hafnon (HfSiO₄), Pb(Si) by r2SCAN (remark: this charge state isn't settled) => local moment on the Pb atom (charge +3, in its PAW sphere) 0.00 μB, local moment on the Pb atom (charge -1, in its PAW sphere) 0.25 μB